With PBEsol, we obtain for Hf2N5Ti2Zr (space group Imm2) a density of states within about 0.2 eV of the Fermi level of 0.346 states/eV per atom. With PBE, we obtain for B2HfW (space group Amm2) a density of states within about 0.2 eV of the Fermi level of 0.169 states/eV per atom and a mean Fermi velocity of 4.998 10⁵ m/s. With WC, we obtain for N5Ta4V (space group P-6m2) (+1.6% biaxial strain in the (0001) plane) a density of states within about 0.2 eV of the Fermi level of 0.084 states/eV per atom. With PBE+SOC, we obtain for WC-type TaC (space group P-6m2) a density of states within about 0.2 eV of the Fermi level of 0.797 states/eV per atom and a mean Fermi velocity of 3.714 10⁵ m/s.